Simulation summary

Task: estimate the MACE-MPA-0 (machine-learned potential) result for Cd3Y3Au2Ag in P-62m.
Answer: elastic stiffness c44 37.78 GPa, frequency of the highest optical mode at Γ in the computed cell 135.4 cm-1, Hill-averaged Poisson ratio 0.341, polycrystalline longitudinal sound velocity 3.447 km/s, S-wave velocity of the polycrystalline material 1.695 km/s and Debye temperature derived from elastic moduli 198.5 K

Task: estimate the r2SCAN result for Al2S3 in I4_1md.
Answer: elastic stiffness c44 24.09 GPa, Hill-averaged Poisson ratio 0.236, polycrystalline longitudinal sound velocity 5.559 km/s, S-wave velocity of the polycrystalline material 3.267 km/s and Debye temperature derived from elastic moduli 374.1 K